Q: What does DFT-PBEsol give for neutral antisite Hf on the W sublattice (HfW) in C15 W2Hf (24-atom cell, Hf-rich)?
A: The formation enthalpy is 0.54 eV.

Task: estimate the DFT-PBEsol result for neutral antisite As on the In sublattice (AsIn) (next to 1 As and 3 Sb) in AlIn2AsSb2 [P3m1] (under +2% of biaxial strain in the (0001) plane (on the ordered crystal's own axes), 24-atom cell, from the pure elements) (remark: doubtful).
Answer: formation enthalpy 1.20 eV

Q: What does MACE-MPA-0 (machine-learned potential) give for neutral antisite C on the Si sublattice (CSi) (site 2 of 2) in GeSiC2 [P3m1] (32-atom cell, from the pure elements)?
A: The formation enthalpy is 4.39 eV.

Task: estimate the r2SCAN+rVV10 result for a neutral Te-site vacancy (VTe) (site 6 of 9) in BiSb5Te9 [P1] (30-atom cell, from the pure elements) (remark: doubtful: it includes the strain energy of another functional's geometry).
Answer: formation enthalpy 1.73 eV

Task: estimate the DFT-PBE result for a neutral Si interstitial in GeSi2N4 [P21/m] (28-atom cell, from the pure elements) (remark: doubtful: it includes the strain energy of another functional's geometry).
Answer: formation enthalpy 3.68 eV

Task: estimate the optB88-vdW result for a neutral Ta-site vacancy (VTa) (site 2 of 2) in Ta4HfC5 [C2/m] (30-atom cell, from the pure elements) (remark: doubtful: it includes the strain energy of another functional's geometry).
Answer: formation enthalpy 4.34 eV

Q: What does MACE-MPA-0 (machine-learned potential) give for a neutral interstitial H atom (H_i) in WC-type NbN [P-6m2] (under -0.8% of biaxial strain in the (0001) plane, 36-atom cell, N-rich)?
A: The formation enthalpy is 0.62 eV.

Q: What does RPBE give for a neutral N interstitial (N_i) in TiZr3N2 [Amm2] (24-atom cell, from the pure elements) (remark: doubtful: it includes the strain energy of another functional's geometry)?
A: The formation enthalpy is -2.88 eV.

Task: estimate the PBE+D3(BJ) result for neutral antisite Sn on the Se sublattice (SnSe) in Sn2TiSe6 [R-3] (36-atom cell, from the pure elements).
Answer: formation enthalpy -0.47 eV

Task: estimate the DFT-PBE result for a neutral O vacancy (site 6 of 8) in Mg2InAl3O8 [Cm] (56-atom cell, from the pure elements).
Answer: formation enthalpy 4.91 eV

Q: What does PET-OMAD-S (machine-learned potential) give for a neutral Mo-on-W antisite in WMo3 [R-3m] (32-atom cell, W-rich)?
A: The formation enthalpy is 0.01 eV.

Q: What does DFT-PBEsol give for a neutral P interstitial (P_i) in Al3Ga2P3As2 [Imm2] (30-atom cell, from the pure elements) (remark: doubtful: it includes the strain energy of another functional's geometry)?
A: The formation enthalpy is 2.68 eV.

Task: estimate the PBE+D3(BJ) result for a neutral Ga-site vacancy (VGa) in GaInSe2 [R3m] (28-atom cell, from the pure elements).
Answer: formation enthalpy 2.05 eV

Q: What does DFT-PBE give for neutral antisite Ru on the Ti sublattice (RuTi) in Ru2NbTi [Fm-3m] (32-atom cell, from the pure elements)?
A: The formation enthalpy is 1.43 eV.

Q: What does DFT (LDA) give for a neutral Al-on-In antisite in InAlO3 [R32] (40-atom cell, from the pure elements)?
A: The formation enthalpy is -3.61 eV.

Q: What does AM05 give for a neutral O vacancy (4-fold site) in Na3H6VO7 [R3] (34-atom cell, from the pure elements) (remark: doubtful: it includes the strain energy of another functional's geometry)?
A: The formation enthalpy is 5.61 eV.